Simulation summary

| compound | space group | case | functional | result |
|---|---|---|---|---|
| Mg2ZrPt3 | P4/mmm | Zr_{Pt}^{×} center (next to 8 Mg and 4 Pt), 24-atom simulation cell | MS-B86bl | near-Fermi-level density of states (DOS, window half-width ≈ 0.4 eV) 0.581 states/eV per atom |
| Ti6Mo2Al3Co | Cmmm | - | EAM (force field) | shear sound speed (polycrystalline) 2.445 km s⁻¹; θD from elastic constants 319.6 K |